Calculated properties

We ran r2SCAN+rVV10 on the (010) monoclinic CoBi3 surface (space group P21/c) (Bi-terminated, with 2 Bi beneath) and found that its work function is 3.99 eV. When Hf2SiAsTe2 (space group P-4m2) is calculated with r2SCAN+rVV10, the energy cost of exfoliation per unit area (ΔE_exf) is 25.5 meV Å⁻², the per-atom exfoliation energy is 58 meV/atom, the density of states D(EF) of the free-standing layer is 0.21 per eV per atom, the work function W of the 2D sheet is 4.51 eV and the monolayer thickness t (top to bottom atomic plane) is 6.86 Å. We ran r²SCAN on a random alloy of Cu2Hg0.75Co0.25GeS4 (space group I-42m) and found that its E_f is -0.40 eV per atom. When the (111) triclinic C22H24CuN4O4 surface (space group P-1) (H-terminated, with half a layer of H, half a layer of H and NH beneath) is calculated with r2SCAN+rVV10, the outward relaxation of surface H atoms relative to the slab center is -0.16 Å. When a dilute Al solute in trigonal Mo2C (space group P-31m) is calculated with r²SCAN (remark: it replaces Mo), the ΔH_soln (at solute saturation) is 1.08 eV and the volume change is -1.3 Å³ per solute atom. We ran r2SCAN+rVV10 with HSE06 band edges on V(Zn) in rhombohedral ordered Mg0.5Zn0.5Se (space group R3m) and found that its transition level ε(-1/-2) measured from the VBM is 1.58 eV and its transition level ε(-1/-2) measured down from the CBM is 1.18 eV. We ran r2SCAN with HSE06 band edges on V(Mg) in CaMgSi2O6 diopside (remark: further charges may be stable) and found that its transition level ε(-1/-2) measured from the VBM is 2.49 eV and its transition level ε(-1/-2) measured down from the CBM is 4.52 eV. When the (110) orthorhombic BaFeF4 surface (space group Cmc21) (F-terminated, with Ba beneath) is calculated with r2SCAN+U, the outward relaxation of surface F atoms relative to the slab center is -0.20 Å. When Hf(Al) in wurtzite AlN (space group P63mc) is calculated with HSE (remark: further charges may be stable), the transition level ε(+1/0) measured from the VBM is 4.96 eV and the transition level ε(+1/0) measured down from the CBM is 0.64 eV. We ran r²SCAN on the (113) tetragonal UOSe surface (space group P4/nmm) (Se-terminated, with U beneath) and found that its scalar surface stress ½ Tr f (positive if tensile) is 0.3 N/m. When V(Al) in orthorhombic AlSiP3 (space group Pnma) (at the defect's most favorable μ limit) is calculated with r2SCAN with HSE06 band edges (remark: further charges may be stable), the defect formation energy at the valence band maximum (q = 0) is 3.15 eV, the defect formation energy at the valence band maximum (q = -1) is 3.17 eV, the defect formation energy at the valence band maximum (q = -2) is 3.46 eV and the defect formation energy at the valence band maximum (q = -3) is 4.05 eV. When the (100) monoclinic Cs2Nb3O5Cl7 surface (space group C2/c) (Cs-terminated, with 3 Cl beneath) is calculated with r2SCAN+rVV10, the outward relaxation of surface Cs atoms relative to the slab center is -0.44 Å. We ran r2SCAN with HSE06 band edges on H(i) in orthorhombic BeGeN2 (space group Pna21) and found that its transition level ε(+1/-1) measured from the VBM is 3.29 eV and its transition level ε(+1/-1) measured down from the CBM is 1.74 eV. We ran r²SCAN on the (103) surface of LaIr2Ga2 (space group I4/mmm) (ending in Ir over Ga) and found that its scalar surface stress ½ Tr f (positive if tensile) is -0.5 N/m. We ran r²SCAN on the (101) surface of Sr2BiGaO6 (space group I4/m) (ending in half a plane of Ga over O) and found that its outward relaxation of surface Ga atoms relative to the slab center is -0.68 Å. When O vacancy in TeO3 (space group R-3c) is calculated with r2SCAN with HSE06 band edges, the no. of unpaired electrons for defect charge +2 is 0.00, the no. of unpaired electrons for defect charge +1 is 1, the no. of unpaired electrons for defect charge 0 is 0.00 and the no. of unpaired electrons for defect charge -1 is 1.